Calculated properties

Y$_x$Sc$_{1-x}$Ni$_4$As$_2$ (x = 0.25) (P4$_2$/mnm, No. 136), randomly substituted solid solution
functional: r2SCAN meta-GGA
enthalpy of mixing: 0.6 meV atom⁻¹
ΔH$_{mix}$/[x(1 − x)]: 0.021 eV per shared site
density: 7.84 g cm⁻³
(V − V$_{Vegard}$)/V$_{Vegard}$: 0.0 %

Sr$_2$Fe$_3$O$_3$Se$_2$(010) surface (Pbam, No. 55), Se termination above Sr, from the bulk band edges
functional: HSE06 hybrid DFT
E$_{vac}$ − E$_{CBM}$: 1.2 eV

ordered AgTe$_{0.5}$S$_{1.5}$(010) surface (Cc, No. 9), S termination above Ag
functional: r2SCAN meta-GGA
γ$_{surf}$: 0.3 J/m^2

CaLaCrWO$_6$(10-1) surface (Pc, No. 7), half a plane of O termination above 2 O, O, CaLaCrW, O and 2 O, from the bulk band edges
functional: HSE06 hybrid DFT
ionization potential: 4.2 eV

BaB$_{12}$H$_{12}$ (P31c, No. 159), neutral H vacancy (VH), 6c site (0.09, 0.42, 0.82), under H-rich conditions
functional: r2SCAN meta-GGA
ΔE$_f$: 2.1 eV

ordered MgSn$_{0.5}$Ge$_{0.5}$P$_2$ (I-4, No. 82), substitutional Sb impurity at the Ge site (SbGe)
functional: HSE06 hybrid DFT
(+/0) charge transition level above the VBM: 1.76 eV
(+/0) charge transition level below the CBM: 0.51 eV
(0/−) charge transition level above the VBM: 2.07 eV
(0/−) charge transition level below the CBM: 0.20 eV

Y$_3$Co$_3$Al(100) surface (Cmcm, No. 63), Y$_3$Co$_3$Al termination above Y$_3$Co$_3$Al
functional: r2SCAN meta-GGA
tensile surface stress τ averaged over in-plane directions: 1.1 N/m

ordered In$_{0.125}$Ga$_{0.875}$N (Cm, No. 8), substitutional Sn impurity at the In site (SnIn)
functional: HSE06 hybrid DFT
(+/0) charge transition level above the VBM: 2.67 eV
(+/0) charge transition level below the CBM: 0.02 eV